Calculated properties

Formula & Symmetry & Functional & Result \\
\hline
ordered BaAu$_2$In$_{0.5}$Al$_{1.5}$ & P-4m2, No. 115 & r²SCAN & quadrupole coupling size (In) 28.7 MHz; highest NQR line (In) 4.78 MHz \\
CsSrFeF6 & Imma & r2SCAN+U & quadrupole coupling size (Sr) 68.1 MHz; highest NQR line (Sr) 10.7 MHz; field gradient Vzz (Fe) 6.75 ×10²¹ V/m²; field gradient's asymmetry (Fe) 0.03 \\
Sr$_2$NiCuGe$_4$ & Amm2, No. 38 & r²SCAN & quadrupole coupling size (Cu) 11.4 MHz; highest NQR line (Cu) 5.68 MHz \\
Co2Ni2Pt5 & C2/m & r²SCAN & quadrupole coupling size (Ni) 8.78 MHz; highest NQR line (Ni) 4.52 MHz \\
beta-BaZn$_2$P$_2$ & - & r²SCAN & quadrupole coupling size (Zn) 0.919 MHz; highest NQR line (Zn) 0.276 MHz; field gradient Vzz (P) -0.53 ×10²¹ V/m²; field gradient's asymmetry (P) 0.00 \\
VNi$_6$Pd & P4/mmm, No. 123 & r²SCAN & quadrupole coupling size (Pd) 4.89 MHz; highest NQR line (Pd) 1.47 MHz \\
ThHg2Rb2I6 & #12 & r2SCAN+rVV10 & quadrupole coupling size (Th) 220 MHz; highest NQR line (Th) 64.2 MHz \\
ThHg2Cs2I6 & #12 & r2SCAN+rVV10 & quadrupole coupling size (Th) 704 MHz; highest NQR line (Th) 195 MHz \\
EuPdSb & Pnma, No. 62 & r²SCAN & quadrupole coupling size (Pd) 59.2 MHz; highest NQR line (Pd) 17.2 MHz; field gradient Vzz (Sb) 9.18 ×10²¹ V/m²; field gradient's asymmetry (Sb) 0.37; quadrupole coupling size (Sb) 121 MHz; highest NQR line (Sb) 35.2 MHz \\
ScGaTe$_3$ & Pnma, No. 62 & r2SCAN+rVV10 & quadrupole coupling size (Ga) 8.36 MHz; highest NQR line (Ga) 4.18 MHz \\
Zr$_2$PdCu & P4/mmm, No. 123 & r²SCAN & quadrupole coupling size (Pd) 79.8 MHz; highest NQR line (Pd) 23.9 MHz; field gradient Vzz (Cu) -1.36 ×10²¹ V/m²; field gradient's asymmetry (Cu) 0.00; quadrupole coupling size (Cu) 7.23 MHz; highest NQR line (Cu) 3.62 MHz \\
Nb$_2$RuPt$_6$ & C2/m, No. 12 & r²SCAN & quadrupole coupling size (Ru) 59.1 MHz; highest NQR line (Ru) 17.4 MHz \\
Ta2Co2InSb & I-42d & r²SCAN & quadrupole coupling size (Co) 17.1 MHz; highest NQR line (Co) 3.41 MHz; field gradient Vzz (In) -0.99 ×10²¹ V/m²; field gradient's asymmetry (In) 0.00; quadrupole coupling size (In) 18.4 MHz; highest NQR line (In) 3.07 MHz \\
ScZr$_2$NiAu$_2$Al$_3$ & Amm2, No. 38 & r²SCAN & quadrupole coupling size (Zr) 23.0 MHz; highest NQR line (Zr) 6.17 MHz; field gradient Vzz (Ni) -2.01 ×10²¹ V/m²; field gradient's asymmetry (Ni) 0.65; quadrupole coupling size (Ni) 7.86 MHz; highest NQR line (Ni) 4.20 MHz \\
LaNi$_2$GeP & P4/nmm, No. 129 & r²SCAN & quadrupole coupling size (Ge) 55.8 MHz; highest NQR line (Ge) 9.30 MHz; field gradient Vzz (P) 1.17 ×10²¹ V/m²; field gradient's asymmetry (P) 0.00 \\
KBr$_2$F$_{11}$ & I4/mcm, No. 140 & r²SCAN & quadrupole coupling size (Br) 93.6 MHz; highest NQR line (Br) 46.8 MHz \\
CuGa$_2$Se$_4$ & I-42m, No. 121 & r²SCAN & quadrupole coupling size (Ga) 2.97 MHz; highest NQR line (Ga) 1.49 MHz; field gradient Vzz (Se) -12.3 ×10²¹ V/m²; field gradient's asymmetry (Se) 0.90 \\
Hf$_6$MoSb$_2$ & P-62m, No. 189 & r²SCAN & quadrupole coupling size (Sb) 18.7 MHz; highest NQR line (Sb) 5.62 MHz \\
Li$_6$NICl$_2$ & C2/m, No. 12 & r²SCAN & quadrupole coupling size (I) 272 MHz; highest NQR line (I) 80.5 MHz; field gradient Vzz (Cl) 2.12 ×10²¹ V/m²; field gradient's asymmetry (Cl) 0.70; quadrupole coupling size (Cl) 4.20 MHz; highest NQR line (Cl) 2.26 MHz \\
C$_5$H$_5$Ag$_2$Cl$_2$NS & P2$_1$/c, No. 14 & r2SCAN+rVV10 & quadrupole coupling size (S) 27.5 MHz; highest NQR line (S) 14.0 MHz \\
La$_2$IrS & R-3m, No. 166 & r2SCAN+rVV10 & quadrupole coupling size (S) 0.133 MHz; highest NQR line (S) 0.067 MHz \\
BaTiO$_3$ & Amm2, No. 38 & r²SCAN & quadrupole coupling size (Ti) 9.01 MHz; highest NQR line (Ti) 1.84 MHz \\
Ba$_2$CoSi$_2$O$_7$ & P-42$_1$m, No. 113 & r2SCAN+U & quadrupole coupling size (Co) 73.7 MHz; highest NQR line (Co) 15.8 MHz; field gradient Vzz (Si) 3.31 ×10²¹ V/m²; field gradient's asymmetry (Si) 0.72 \\
CsCuCo$_2$Cl$_8$ & R-3, No. 148 & r2SCAN+U+rVV10 & quadrupole coupling size (Cu) 2.19 MHz; highest NQR line (Cu) 1.09 MHz; field gradient Vzz (Co) 0.27 ×10²¹ V/m²; field gradient's asymmetry (Co) 0.00; quadrupole coupling size (Co) 2.77 MHz; highest NQR line (Co) 0.593 MHz \\
MgCoIr & Imma, No. 74 & r²SCAN & quadrupole coupling size (Co) 44.5 MHz; highest NQR line (Co) 8.66 MHz \\
VNi$_4$Pt$_4$ & I4/mmm, No. 139 & r²SCAN & quadrupole coupling size (Ni) 2.53 MHz; highest NQR line (Ni) 1.40 MHz \\
Ca$_2$MgRh$_4$Ge$_3$ & P-4m2, No. 115 & r²SCAN & quadrupole coupling size (Mg) 1.29 MHz; highest NQR line (Mg) 0.386 MHz \\
Nb$_2$CrMn$_5$B$_2$ & P4/mbm, No. 127 & r²SCAN & quadrupole coupling size (Cr) 0.641 MHz; highest NQR line (Cr) 0.321 MHz; field gradient Vzz (B) -0.39 ×10²¹ V/m²; field gradient's asymmetry (B) 0.10; quadrupole coupling size (B) 0.386 MHz; highest NQR line (B) 0.193 MHz \\
La$_2$Co$_2$In & Immm, No. 71 & r²SCAN & quadrupole coupling size (Co) 23.0 MHz; highest NQR line (Co) 4.90 MHz; field gradient Vzz (In) 4.16 ×10²¹ V/m²; field gradient's asymmetry (In) 0.61; quadrupole coupling size (In) 77.7 MHz; highest NQR line (In) 12.6 MHz \\
Mg2NiIr5B2 & P4/mbm & r²SCAN & quadrupole coupling size (Ni) 14.1 MHz; highest NQR line (Ni) 7.13 MHz; field gradient Vzz (B) 0.40 ×10²¹ V/m²; field gradient's asymmetry (B) 0.04; quadrupole coupling size (B) 0.389 MHz; highest NQR line (B) 0.195 MHz \\
CsCrSe$_3$ & P-1, No. 2 & r2SCAN+rVV10 & quadrupole coupling size (Cr) 25.2 MHz; highest NQR line (Cr) 12.9 MHz \\
Sc$_2$CoPdGa$_4$ & Amm2, No. 38 & r²SCAN & quadrupole coupling size (Pd) 79.1 MHz; highest NQR line (Pd) 23.7 MHz \\